## monoclinic HfO2 (space group P2_1/c, #14), oxygen divacancy (V_O–V_O), charge +1, spin 1/2, on the O site with 4 Hf at a mean 2.20 Å and the O site with 3 Hf at a mean 2.08 Å, about C1 symmetry, nucleus: Hf with 5 O at 2.02 to 2.16 Å, 4.06 Å from the atom with the most spin
PBEsol on HSE06 geometries results
remark: hardly checked against measurements for such a metal; the orbital term is left out, and may be large; the isotropic part lacks core polarization
isotropic component of the ¹⁷⁷Hf hyperfine tensor: 59.0 MHz
axial part (A∥ − A_iso)/2 of the ¹⁷⁷Hf hyperfine tensor: 6.95 MHz